First-principles data

Calculations on Ir on Al's site in wurtzite AlN (space group P63mc) (charge +1, spin 1/2, about C1 symmetry, nucleus: Ir with 4 N at 1.97 to 2.06 Å, part of the defect and with the most spin) with HSE06 hybrid DFT (remark: transition-metal guests' couplings missed their lab check; much of the isotropic part may be the PAW potential's error; the PAW potential made test molecules' isotropic parts too large; the orbital term is left out, and may be large; the isotropic part lacks core polarization; in a test radical the isotropic part was over 25% off the all-electron value) yield a ¹⁹³Ir isotropic hyperfine parameter a of -59.4 MHz.
With DD-PBE0 on HSE06 geometries, we obtain for iridium at the silicon position in α-quartz SiO2 (space group P3221, #154) (charge -1, spin 1, about C2 symmetry, nucleus: Ir with 4 O at 1.94 to 1.95 Å, part of the defect and with the most spin) (remark: transition-metal guests' couplings missed their lab check; much of the isotropic part may be the PAW potential's error; the PAW potential made test molecules' isotropic parts too large; the orbital term is left out, and may be large; the isotropic part lacks core polarization) a ¹⁹³Ir isotropic hyperfine parameter a of -95.2 MHz.